First-principles data

Lu2AsH3 in #164 by DFT-r2SCAN → E_form -0.97 eV per atom
Tl4Cr8O23(O2) in #8 by r2SCAN+U → E_form -1.57 eV per atom